compound  case  functional  remark  core-level Re 4f binding-energy shift (relative to Re on W's site at charge +1) [eV]  initial-state part of the Re 4f shift (relative to Re on W's site at charge +1) [eV]  final-state (screening) part of the Re 4f shift (relative to Re on W's site at charge +1) [eV]
2H-WSe<sub>2</sub>  Re<sub>W</sub>-V<sub>Se</sub> associate, 2H polytype, at the measured lattice, charge -1, atom: Re with 5 Se at 2.47 to 2.50 Å, part of the defect  r2SCAN ΔSCF  such values missed their lab check, which had only other elements; the frozen core may make Re's shifts too large  -1.67  -1.66  -0.01